DFT results

tetragonal germanium oxide, Hg substituting for Ge, charge +1, spin 1/2, about D2h symmetry, nucleus: Ge with 6 O at 1.84 to 1.92 Å, 2.96 Å from the atom with the most spin, mean of 2 alike / HSE06 hybrid DFT (remark: the isotropic part lacks core polarization) / principal ⁷³Ge hyperfine value (smallest in size) 2.36 MHz / principal ⁷³Ge hyperfine value (middle in size) 2.46 MHz / principal ⁷³Ge hyperfine value (largest in size) 2.48 MHz